First-principles data

0.5 ML O(3-fold hollow)/Mo(110)-(2×1), surface Mo atom (bonded to O and 10 Mo, and to S of the adsorbate; 1.1 Å below the adsorbate-free surface's top heavy atom) beside intact adsorbed PhSH, adsorption density 0.89 nm⁻² | PBEsol ΔSCF on r2SCAN+rVV10 geometries (remark: its lab check passed, but had no case like this) | BE(Mo 3d5/2) relative to the Fermi edge with single-line experimental calibration 228.04 eV | ΔBE(Mo 3d5/2) vs. the substrate peak 0.15 eV